First-principles data

α-FeSi2/Si (100) interface, with segregated Li | r2SCAN with HSE06 band edges (remark: this method failed its lab check) | Schottky barrier Φn: 0.63 eV | Schottky barrier Φp: 0.49 eV
IrGa/SiGe (100) interface | r2SCAN with HSE06 band edges (remark: this method failed its lab check) | Schottky barrier Φn: 0.83 eV | Schottky barrier Φp: 0.20 eV
YIr2/ZnO (0001) interface | DFT (r2SCAN) | interfacial energy per unit area (γ_int): -3.03 J/m^2
InAs0.125Sb0.875/InSb on InSb(110) | HSE06 + SOC (remark: a layer has next to no gap) | barrier height for electrons going from InAs0.125Sb0.875 to InSb: 0.228 eV | barrier height for holes going from InAs0.125Sb0.875 to InSb: -0.023 eV | theoretical energy gap of InAs0.125Sb0.875: -0.127 eV | theoretical energy gap of InSb: 0.077 eV
4H-SiC channel with an amorphous Zn0.7Ti0.3O1.3 dielectric | r2SCAN with hybrid band edges (remark: a learned potential made the glass; this method failed a lab check: barrier for electrons) | electron tunneling barrier: -0.556 eV
F-43m BN (100)/Pnma CsPbBr3 (010) | r2SCAN+rVV10 with HSE06 band edges | barrier height for holes going from BN to CsPbBr3: -0.62 eV
Pnma LaLuO3(111) on P63/mmc Ru(10-11) | r2SCAN+rVV10 (remark: this method missed its lab check) | ion-clamped dielectric constant of the film perpendicular to its plane: 4.44
Cmcm Ta3N5 (001) grown on Cmc21 K2Se3 (100) | r2SCAN+rVV10 | ideal work of separation: 0.61 J/m^2 | shortest film–substrate distance: 2.57 Å | interface dipole potential step ΔV: -0.37 eV
Pm-3n Nb3Te (110) grown on F-43m TiNiSn (110) | r2SCAN+rVV10 (remark: this method failed a lab check: work of separation) | ideal work of separation: 3.84 J/m^2
P63mc AlN(10-10) on P4/mmm K2PtCl4(111) | r2SCAN+rVV10 with HSE06 band edges | barrier height for holes going from AlN to K2PtCl4: -0.44 eV | barrier height for electrons going from K2PtCl4 to AlN: 2.13 eV
Fm-3m Co (111)/Fm-3m K2S (111) | r2SCAN+rVV10 with HSE06 band edges (remark: this method failed a lab check: a barrier's change between two metals on one substrate) | Schottky barrier Φn: 2.65 eV | Schottky barrier Φp: 0.71 eV
P-3m1 SrMg2Sb2 (0001) grown on R-3m RbTmS2 (0001) | r2SCAN+rVV10 | ideal work of separation: 0.18 J/m^2 | shortest film–substrate distance: 3.66 Å | interface dipole potential step ΔV: 0.84 eV
Pmmn Cu3Al (001)/Pna21 LiB3O5 (210) | r2SCAN+rVV10 with HSE06 band edges (remark: this method failed a lab check: a barrier's change between two metals on one substrate) | Schottky barrier Φn: 2.89 eV | Schottky barrier Φp: 5.52 eV
Fd-3m La2Zr2O7 (110) grown on Im-3m Mo (110) | r2SCAN+rVV10 (remark: an idealized interface; this method failed its lab check) | inverse interface capacitance with both electronic and lattice screening: 1.1 m²/F | interface contribution to EOT (relaxed ions): 0.4 Å
Zr5Pb3/Ge (100) interface | r2SCAN with HSE06 band edges (remark: this method failed its lab check) | Schottky barrier Φn: 0.43 eV | Schottky barrier Φp: 0.22 eV
Ge7Sn channel with an amorphous Tb0.6P0.4O1.9 dielectric | r2SCAN with hybrid band edges (remark: a learned potential made the glass; this method failed its lab check; 4f levels left out) | electron tunneling barrier: 3.927 eV | hole tunneling barrier: 3.334 eV
Pm-3n Mo3Ga (100)/Pmc21 AlGaN2 (010) [wurtzite (10-10)] | r2SCAN+rVV10 with HSE06 band edges (remark: this method failed a lab check: a barrier's change between two metals on one substrate) | Schottky barrier Φn: 1.82 eV | Schottky barrier Φp: 2.57 eV
P4/mbm V3B2 (100) grown on I4/mcm Ta2B (001) | r2SCAN+rVV10 | ideal work of separation: 5.78 J/m^2 | shortest film–substrate distance: 1.74 Å | contact potential difference Φ(V3B2) − Φ(Ta2B): -1.55 eV
Pnma PbBr2 (001)/C2/m GaTe (20-1) | r2SCAN+rVV10 with HSE06 band edges | barrier height for holes going from PbBr2 to GaTe: -1.73 eV
interfacial indium impurity on silicon lattice sites, NiSi(010) on Si(001), 1.69×10¹⁴ per cm² | DFT (r2SCAN) (remark: an idealized interface; this method failed its lab check) | electron barrier height: 0.57 eV | ΦBp: 0.21 eV
TaMoN/Ga2AsSb (001) interface | r2SCAN with HSE06 band edges (remark: this method failed its lab check) | Schottky barrier Φn: 0.08 eV | Schottky barrier Φp: 0.34 eV
Immm Na2PtO2 (001)/Pnma Ca2Si (100) | r2SCAN+rVV10 with HSE06 band edges | barrier height for holes going from Na2PtO2 to Ca2Si: -2.48 eV | barrier height for electrons going from Ca2Si to Na2PtO2: 0.03 eV
ScIn3/c-BN (110) interface | DFT (r2SCAN) | interfacial energy per unit area (γ_int): 3.07 J/m^2
Er3Si5 on Si(110), with segregated C | r2SCAN with HSE06 band edges (remark: this method failed its lab check; 4f levels left out) | Schottky barrier Φn: 0.37 eV | Schottky barrier Φp: 0.75 eV